Computed values

formula; theory; remark; gate dielectric density [g/cm^3]; electronic dielectric constant of the gate insulator
4H-SiC with an a-Si₀.₉Al₀.₁O₀.₄₃N₁.₀₁ overlayer; DFT-r2SCAN; a learned potential made the glass; 2.609; 3.268
amorphous Pr0.6Ti0.4O1.03N0.44 on GaN; DFT-r2SCAN; a learned potential made the glass; 5.390; 4.940